| Compound | Symmetry | System | Functional | Remark | Result |
|---|---|---|---|---|---|
| KNa2P | Pmmn, orthorhombic | biaxial ε∥ = +0.75%, (001) plane | DFT-HSE06 | without LO-TO splitting | highest Γ-point phonon frequency 232 1/cm |
| Ga4AlSb5 | Imm2 | +2.25% shear strain between [001] and [010] | DFT-r2SCAN | - | strain-induced change in total energy 1.966 meV per atom; stress in shear 0.967 GPa |
| Cs2AuBr | Cmcm | - | PET-MAD-S 1.6 (machine-learned potential) | - | heat of formation -1.22 eV/atom |
| MnCo2Al3 | P4/mmm, tetragonal | - | DFT-r2SCAN | doubtful | heat of formation -0.46 eV/atom |
| Ti2RhPdGa2 | P-6m2, hexagonal | - | PET-OMAD-S (machine-learned potential) | - | V/N 14.5 A^3/atom |
| Rb2VBr4I2 | C2/m | - | DFT-r2SCAN | - | magnetization M 0.11 μB/atom |
| B2NP | R3m, rhombohedral | biaxial ε∥ = +0.75%, (0001) plane | DFT-PBEsol | - | V/N 8.8 A^3/atom |
| WMoS4 | Amm2, orthorhombic | - | r2SCAN+rVV10 | doubtful: it includes the strain energy of another functional's geometry | heat of formation -1.01 eV/atom |
| W2AuPd3 | Pmm2, orthorhombic | under uniaxial strain of +1.6% in the [001] direction | DFT-r2SCAN | - | DOS near EF (about ±0.2 eV) 0.512 states/eV per atom; strain-induced change in total energy 3.596 meV per atom; uniaxial stress σ (positive in tension) 4.607 GPa |
| YGa | Cmcm, orthorhombic | - | DFT-HSE06 | - | frequency of the lowest Γ-point optical mode (negative values denote imaginary frequencies) 97.49 1/cm |
| Zr4W4Al3Ga | Amm2, orthorhombic | - | DFT-HSE06 | without LO-TO splitting | highest Γ-point phonon frequency 371 1/cm |
| BaPd2Sb | R-3m | - | DFT-PBEsol | - | DOS near EF (about ±0.2 eV) 0.507 states/eV per atom; average electron speed at the Fermi level 5.365 10⁵ m/s; GH 24.39 GPa; Young's modulus (Voigt–Reuss–Hill average) 64.73 GPa; elastic stiffness c11 131.4 GPa; elastic stiffness c12 59.08 GPa |
| MgCuP | F-43m, cubic | - | MACE-MPA-0+D3(BJ) (machine-learned potential) | - | V/N 15.4 A^3/atom |
| nickel(II) telluride | Cmcm, orthorhombic | fixed PtTe cell | DFT (LDA) | - | DOS near EF (about ±0.2 eV) 0.812 states/eV per atom; average electron speed at the Fermi level 3.803 10⁵ m/s |
| WTiAl10 | P312, trigonal | - | DFT-r2SCAN | - | DOS near EF (about ±0.4 eV) 0.472 states/eV per atom |
| V2ZnN | R-3m | on the lattice of Ti2ZnN | DFT-PBEsol | - | theoretical electronic band gap 0.00 eV |